Computed values

Calculations on gaseous IrCp(C2Me2)(CO) (name: (2-butyne)(carbonyl)(cyclopentadienyl)iridium) with G0W0@ωB97X-D3(BJ)//ωB97X-D3(BJ) (remark: not checked against measurements) yield a binding energy of occupied level 25 counted down from the HOMO, degenerate levels counted once of 24.7 eV, a binding energy of occupied level 26 counted down from the HOMO, degenerate levels counted once of 27.3 eV and a binding energy of occupied level 27 counted down from the HOMO, degenerate levels counted once of 33.3 eV.

With G0W0@ωB97X-D3(BJ)//ωB97X-D3(BJ), we obtain for gaseous IrCl3Br (name: bromotrichloroiridium) (remark: not checked against measurements; a ground state's spin is unsure) a binding energy of occupied level 25 counted down from the HOMO, degenerate levels counted once of 24.5 eV, a binding energy of occupied level 26 counted down from the HOMO, degenerate levels counted once of 25.2 eV and a binding energy of occupied level 27 counted down from the HOMO, degenerate levels counted once of 25.8 eV.